r²SCAN+rVV10 with HSE06 band edges run on cubic AgBr(110)/tetragonal CuInSe2(110) finished: valence offset (film less substrate) = -0.756 eV, conduction offset (film less substrate) = 0.446 eV
r²SCAN+rVV10 with HSE06 band edges run on trigonal CuScS2(11-20)/tetragonal SrTiN2(001) finished: valence offset (film less substrate) = 0.415 eV, conduction offset (film less substrate) = 0.346 eV
r²SCAN+rVV10 with HSE06 band edges run on F-43m BN(110) on Pnma Bi2S3(100), fit 2 finished: valence offset (film less substrate) = -1.08 eV, conduction offset (film less substrate) = 3.08 eV
r²SCAN+rVV10 with HSE06 band edges run on hexagonal GaS(0001)/trigonal CaMg2Sb2(0001) finished: valence offset (film less substrate) = -2.23 eV, conduction offset (film less substrate) = -1.12 eV
r²SCAN+rVV10 with HSE06 band edges run on Pnma YCuS2(100) on F-43m ZnTe(100) finished: valence offset (film less substrate) = -1.25 eV, conduction offset (film less substrate) = -0.629 eV
r²SCAN+rVV10 with HSE06 band edges run on F-43m CdSe(110) on Pca21 HfO2(110) finished: valence offset (film less substrate) = 2.01 eV, conduction offset (film less substrate) = -2.64 eV
r²SCAN+rVV10 with HSE06 band edges run on I41/amd TiO2(101) on F-43m InAs(110) finished: valence offset (film less substrate) = -3.04 eV, conduction offset (film less substrate) = 0.259 eV
r²SCAN+rVV10 with HSE06 band edges run on tetragonal ZrO2(100)/tetragonal CuAlS2(110) finished: valence offset (film less substrate) = -3.46 eV, conduction offset (film less substrate) = -0.900 eV
r²SCAN+rVV10 with HSE06 band edges run on hexagonal TlInS2(0001)/hexagonal MoSe2(0001) finished: valence offset (film less substrate) = 0.973 eV, conduction offset (film less substrate) = 0.355 eV
r²SCAN+rVV10 with HSE06 band edges run on layered LiNbO2(0001)/orthorhombic Ca2Si(001), fit 2 finished: valence offset (film less substrate) = -0.927 eV, conduction offset (film less substrate) = 0.755 eV
r²SCAN+rVV10 with HSE06 band edges run on tetragonal Ba2OTe(001)/SiO2(001) (P41212) finished: valence offset (film less substrate) = 3.61 eV, conduction offset (film less substrate) = -1.53 eV
r²SCAN+rVV10 with HSE06 band edges run on Pnma ThS2(001) on P-3m1 HfS2(0001) finished: valence offset (film less substrate) = 1.37 eV, conduction offset (film less substrate) = 1.17 eV